DFT results

compound, symmetry, theory, remark, result
BaSr2Au3O6, C2/m, HSE03, "doubtful: the run may have ended in a false, metastable or unconverged electronic or spin state", calculated band gap 0.0 eV
TiVWN3, P-6, r²SCAN, -, density 9.566 g/cm³; mean distance to the nearest neighbour 2.119 Å; lattice constant a 4.874 Å; lattice constant c 2.740 Å; mean distance from the V site to its 6 nearest neighbours 2.112 Å